RbKH2S2O6 (P1), +1.5% uniaxial strain along [001] by HSE06+BSE → E_b^exc of the direct-exciton ground state 2.294 eV, energy of the first bright exciton 4.365 eV, RI at 589 nm (incl. excitons) 1.679